Computed values

| Compound | Space group | Method | Single-crystal elastic constant C33 [GPa] | Single-crystal elastic constant C44 [GPa] | Poisson's ratio (Voigt–Reuss–Hill average) | Estimated Vickers hardness (empirical correlation) [GPa] | Polycrystalline longitudinal sound velocity [km/s] | v<sub>t</sub> (polycrystal) [km/s] |
|---|---|---|---|---|---|---|---|---|
| ordered Ga<sub>0.75</sub>Al<sub>0.25</sub>Sb<sub>0.25</sub>As<sub>0.75</sub> | P3m1 | HSE06 | 149.5 | 34.38 | 0.240 | 6.325 | 4.971 | 2.906 |